DFT results

crystal; space group; theory; result; measured
LiPd2Ga3; P-3m1; r2SCAN meta-GGA; "elastic shear modulus 33 GPa; modulus of elasticity 90 GPa"; -
CsNbB2O6; Cm; r2SCAN meta-GGA; "elastic shear modulus 28 GPa; modulus of elasticity 76 GPa"; -
Ba2RhPaO6; Fm-3m; r2SCAN meta-GGA; "elastic shear modulus 67 GPa; modulus of elasticity 175 GPa"; -
zinc fluoride (ZnF2); Pbcn; r2SCAN meta-GGA; "elastic shear modulus 36 GPa; modulus of elasticity 96 GPa"; ZnF2 (P42/mnm): shear modulus = 39.4 GPa
CaTi3N4; C2/m; r2SCAN meta-GGA; "elastic shear modulus 162 GPa; modulus of elasticity 386 GPa"; -
Tl4BaI6; I4/mmm; r²SCAN+rVV10; "elastic shear modulus 9.1 GPa; modulus of elasticity 23.9 GPa"; -
Na2Sr2Ti4VSi2O16(PO4); C2; r2SCAN meta-GGA; elastic shear modulus 50 GPa; -
dicesium disulfide (Cs2S2); Pbam; r²SCAN+rVV10; "elastic shear modulus 8.5 GPa; modulus of elasticity 22 GPa"; -
YPd2In; Fm-3m; DFT (PBEsol); "elastic shear modulus 36 GPa; modulus of elasticity 98 GPa"; -
YbTh(PO4)2; Pc; r2SCAN meta-GGA; "elastic shear modulus 56 GPa; modulus of elasticity 145 GPa"; -
Cu2BeF6; Pnma; DFT (PBEsol); "elastic shear modulus 17 GPa; modulus of elasticity 42 GPa"; -
orthorhombic bismuth tantalate; -; r2SCAN meta-GGA; "elastic shear modulus 49 GPa; modulus of elasticity 126 GPa"; -
cadmium chloride (CdCl2); Pnnm; r²SCAN+rVV10; "elastic shear modulus 15.4 GPa; modulus of elasticity 40.9 GPa"; -
SrTh(PO4)2; P-1; r2SCAN meta-GGA; "elastic shear modulus 56 GPa; modulus of elasticity 145 GPa"; -
Ni4BeB4; C2/m; r2SCAN meta-GGA; "elastic shear modulus 116.3 GPa; modulus of elasticity 303 GPa"; -
DyIr2Ga3; P6/mmm; DFT (PBEsol); "elastic shear modulus 65 GPa; modulus of elasticity 171 GPa"; -